DFT results

Task: estimate the HSE03 result for CoCsF4Li (space group P4/mmm, #123) (at p = 1.5 GPa).
Answer: magnetic moment 0.00 μB per atom

Task: estimate the LDA result for BiFeO3 (space group R3c, #161) (-1.5% biaxial strain parallel to (0001)) (remark: not the ground state).
Answer: magnetic moment 0.60 μB per atom
In the lab, BiFeO3 (perovskite) shows a saturation moment per atom of 0.01 μB (in a saturating field, 5 K, weak ferromagnetism of canted antiferromagnet, epitaxial film, SQUID magnetometry).

Q: What does r²SCAN give for B4Co3Fe3O12 (space group R3, #146)?
A: The magnetic moment is 0.14 μB per atom.

Q: What does revTPSS give for InBiFe2O6 (space group R3)?
A: The magnetic moment is 0.00 μB per atom.

Task: estimate the RPBE result for a sheet of NiO (-2.4% uniaxial strain in its plane, at right angles to a shortest lattice vector).
Answer: magnetic moment 0.62 μB per atom

Task: estimate the PBE result for C2Cd2Co3Ni3 (space group P4mm, #99) (+1% biaxial strain parallel to (110)).
Answer: magnetic moment 0.11 μB per atom

Task: estimate the PBEsol result for TiTaRuCo (space group P4mm).
Answer: magnetic moment 0.33 μB per atom

Q: What does r²SCAN give for FeNbTe4 (space group P2/m, #10)?
A: The magnetic moment is 0.37 μB per atom.

Task: estimate the r²SCAN result for Co9IrRh2 (space group P-62m, #189) (+2.25% biaxial strain parallel to (0001)).
Answer: magnetic moment 1.54 μB per atom

Task: estimate the r²SCAN result for CsF9MnZn3 (space group P-6c2, #188).
Answer: magnetic moment 0.36 μB per atom

Q: What does LDA give for FeNbO6Pb2 (space group P4/mmm, #123) (-0.8% [001] uniaxial strain)?
A: The magnetic moment is 0.31 μB per atom.

Task: estimate the WC result for Co5Ru (space group Amm2, #38) (+3% biaxial strain parallel to (100)).
Answer: magnetic moment 1.15 μB per atom